Computed values

At the r2SCAN meta-GGA level, YBi(AsO4)2 (I-4m2) shows a r2SCAN-calculated ε_inf of 3.87.
At the r2SCAN meta-GGA level, Zn2SnSe4 (I-42m) shows a r2SCAN-calculated ε_inf of 7.13.